Simulation summary

HSE06-D3(BJ) on r2SCAN+rVV10 geometries gives a bilayer of GaSe-type GaInS2 (S-Ga-In-S from the bottom) on HfSe2 midway between AbC AbbA and AbC BccB stacking (stacking written from the bottom layer up, anion sites capitalized, lattice mismatch fully accommodated by strain) (remark: not checked against measurements; sensitive to the layer spacing, which this method didn't relax) an energy relative to AbC AbbA stacking of 34.73 meV per unit cell. optB86b-vdW gives a single GaSe-type AlS layer on a single HfS$_{2}$ layer in parallel orientation and AbC BccB registry (stacking written from the bottom layer up, anion sites capitalized, lattice mismatch fully accommodated by strain) (remark: not checked against measurements) an energy relative to AbC AbbA stacking of 13.73 meV per unit cell, an interlayer distance between facing atomic planes of 3.143 Å, an electrostatic potential step Δφ across the slab (vacuum above minus below) of 27.3 mV, an interlayer shear mode (SM) frequency for rigid layers of 14.5 cm^-1 and an out-of-plane rigid-layer mode frequency of 36.8 cm^-1.